| formula | space group | theory | cell parameter a [Å] | b-axis length [Å] | cell parameter along the c axis [Å] |
|---|---|---|---|---|---|
| orthorhombic Hf$_{2}$LaNaO$_{6}$ | Imm2 | HSE06 | 5.772 | 8.051 | 5.715 |